Computed values

Cs4ZnSb2 (R-3m, rhombohedral) | r2SCAN+rVV10 | G-modulus 5 GPa | modulus of elasticity 12 GPa
Cs4OF2 (Cmmm, orthorhombic) | r2SCAN+rVV10 | G-modulus 9 GPa | modulus of elasticity 23 GPa
Ca4CrV3O12 (P-1, triclinic) | DFT (r2SCAN) | volume 10.6 Å³ per atom
SrSn2 (P-3m1, trigonal) | DFT (r2SCAN) | volume 33.1 Å³ per atom
1T-PdS2 | DFT (r2SCAN) | G-modulus 19 GPa | modulus of elasticity 48 GPa
PdO2 (Pnma, orthorhombic) | r2SCAN+rVV10 | volume 10.8 Å³ per atom
Zn3Te2S (Cc), (33-1) surface | DFT (r2SCAN) | surface formation energy 0.36 J/m2
Ag3Ge5P6 (I-43m, cubic) | r2SCAN with the gap of HSE06, with independent particles | imaginary part of the film's refractive index at 365 nm 2.35 | n (film, λ = 365 nm) 4.27